DFT results

MgNiO2 (R-3m) (temperature: 300) was studied in Boltzmann equation in PET-OMat, on a structure that the potential relaxed and DFT didn't, where its MLIP-BTE ⟨κ_lat⟩ at 300 K equals 21.21 W/(m·K), its lattice thermal conductivity (LTC) along the highest-LTC direction, MLFF-based BTE, 300 K equals 22.34 W/(m·K), its lattice thermal conductivity along the least conductive direction at 300 K (BTE, machine-learned potential) equals 18.93 W/(m·K), its κL anisotropy (max/min) at 300 K from the phonon BTE with an ML potential equals 1.18, its isotopically pure mean κL at 300 K (MLIP, BTE) equals 22.24 W/(m·K) and its MLIP-predicted mean relative line width of the phonon modes at 300 K from the Peierls-Boltzmann equation equals 1.31 %.
Within r2SCAN+rVV10, the (1 1 1̄) Cs₂GeTe₃ surface (C2/m, No. 12) is found to have an IP of 4.28 eV.
Within r2SCAN+rVV10, the (11-20) surface of MoB2S4 (R3m) is found to have a surface energy of 1.69 J m-2.
PtAu₂Al₆ (Immm, No. 71) was studied in PBEsol, where its formation energy from the elements equals -0.60 eV atom⁻¹.
Within r2SCAN, the (2 0 1̄) CaV₂O₆ surface (C2/m, No. 12) is found to have a surface energy of 0.44 J m-2.
Within r2SCAN, BaWO₃F₂ (P2₁, No. 4) is found to have a modulus of rigidity (G) of 25 GPa and a tensile modulus of 63 GPa.
Within PBEsol, from the optical spectrum, Ba₆NiIn₂ (P6̄2m, No. 189) (wavelength: 633, thickness: 10) is found to have a ħω_p (Drude) of 1.80 eV.
Within r2SCAN+rVV10, PoO(SeO₃) (Pmc2₁, No. 26) is found to have a net magnetic moment μ of 0.00 Bohr magnetons per atom.
Within r2SCAN, TlYO₃ (P3̄c1, No. 165) (remark: without LO-TO splitting) is found to have a maximum zone-center phonon frequency (no LO-TO splitting) of 582 cm⁻¹.
MnNi₄Be₃ (P4/mmm, No. 123) was studied in Meep, on r2SCAN, where its contrast for dense lines and spaces on the mask equals 94.1 % and its mask's best-focus shift between two pitches equals 10.1 nm.
CdZnBr4 (I41cd) (temperature: 300) was studied in r2SCAN+rVV10, where its maximum directional lattice thermal conductivity at 300 K from the Boltzmann transport equation with r2SCAN equals 0.31 W/(m·K), its average lattice thermal conductivity κL at 300 K without isotope scattering (Boltzmann transport equation, r2SCAN) equals 0.29 W/(m·K), its four-phonon contribution to the total scattering rate of heat-carrying phonons at 300 K (BTE, r2SCAN) equals 17.5 %, its phonon mean free path at 50% cumulative lattice thermal conductivity at 300 K (BTE, r2SCAN) equals 11.5 nm, its phononic thermal conductivity κph parallel to the crystallographic a axis at 300 K from the BTE at the r2SCAN level equals 0.29 W/(m·K) and its b-axis lattice thermal conductivity at 300 K from the Boltzmann transport equation with r2SCAN equals 0.29 W/(m·K).
Sc₂MoTc₃ (P6₃/mmc, No. 194) was studied in LDA, where its modulus of rigidity (G) equals 45 GPa and its tensile modulus equals 126 GPa.
FeGa3N4 (Pmm2) was studied in r2SCANh, where its r2SCANh band gap equals 2.96 eV and its offset of the lowest direct bandgap above the fundamental bandgap with the r2SCANh hybrid functional equals 0.09 eV.
Within r2SCAN+U, MnGa₃O₆ (P1, No. 1) (remark: the magnetic order is undecided) is found to have a highest magnetic moment on any atom of 3.34 μB, a magnetization of 0.00 T and a magnetic energy difference ΔE = E_other − EFM (lowest-energy other order) of 0.0 meV per magnetic atom.
AgBiSe₂ (Fd3̄m, No. 227) (temperature: 600, bands: hse06, carriers: electrons, doping: 19) was studied in perturbation theory (r2SCAN), where its ε∞ (AMSET input) equals 18.9.
Ag₂S₃ (Fdd2, No. 43) was studied in r2SCAN+rVV10, where its net magnetic moment μ equals 0.00 Bohr magnetons per atom.
Within r2SCAN, Ti₅Pb₃ (Cmcm, No. 63) is found to have a mean atomic volume of 20.0 Å^3/atom.
Within r2SCAN, PbV4O12 (Pbcn) is found to have a frequency ω of the phonon with the highest infrared intensity of 783 cm⁻¹, an IR intensity of the strongest mode of 5752 km/mol per formula unit, a volume-normalised total infrared band strength of 86.10 km/mol per Å³, a strength of the most intense infrared absorption line normalised to the summed strength of all lines of 25 % and an ω_max(Γ) without LO-TO splitting of 1017 cm⁻¹.
Within r2SCAN+U, CrTiNbO₆ (P4̄2₁m, No. 113) (remark: the magnetic order is undecided) is found to have a net magnetic moment μ of 0.33 Bohr magnetons per atom.
Co₃SnGe₂ (Pnma, No. 62) was studied in r2SCAN, where its modulus of rigidity (G) equals 79 GPa and its tensile modulus equals 196 GPa.
Tl₂Hg₂ZnS₄ (Pbcn, No. 60) was studied in r2SCAN+rVV10, where its net magnetic moment μ equals 0.00 Bohr magnetons per atom.
Li₇NbO₆ (R3, No. 146) was studied in Boltzmann equation in the hybrid HSE06, where its off-diagonal share of the lattice thermal conductivity at 300 K in an HSE06 BTE calculation equals 24.31 %, its max-to-min anisotropy ratio of the phonon thermal conductivity at 300 K from HSE06 BTE calculations equals 1.38, its HSE06-BTE phonon thermal conductivity at 300 K, minimised over all directions equals 3.05 W/(m·K), its mean fractional phonon linewidth ⟨Γ/ω⟩ at T = 300 K from HSE06 equals 5.3 % and its direction-averaged lattice thermal conductivity κ_lat at 300 K from the HSE06 phonon BTE equals 3.44 W/(m·K).
Within r2SCAN, Mg₃Cu₈Sn (R3m, No. 160) is found to have a ratio of the second-largest to the largest principal plasma energy of 0.92, a total solar absorptance of a smooth, flat surface of 28 %, a light transmittance τv of a layer of thickness 10 nm under daylight illumination of 23 %, a Q_LSP (−ε′/ε″) at 800 nm of 0.50, a R at 800 nm of 64 % and a reflectance contrast between polarisations at 800 nm of 10 points.
Au3NbTe3Se (R3m) (temperature: 300) was studied in Boltzmann equation in PET-MAD, on a structure that the potential relaxed and DFT didn't, where its MLIP-BTE ⟨κ_lat⟩ at 300 K equals 1.11 W/(m·K), its lattice thermal conductivity (LTC) along the highest-LTC direction, MLFF-based BTE, 300 K equals 1.15 W/(m·K), its lattice thermal conductivity along the least conductive direction at 300 K (BTE, machine-learned potential) equals 1.09 W/(m·K), its κL anisotropy (max/min) at 300 K from the phonon BTE with an ML potential equals 1.05, its isotopically pure mean κL at 300 K (MLIP, BTE) equals 1.12 W/(m·K) and its MLIP-predicted mean relative line width of the phonon modes at 300 K from the Peierls-Boltzmann equation equals 4.78 %.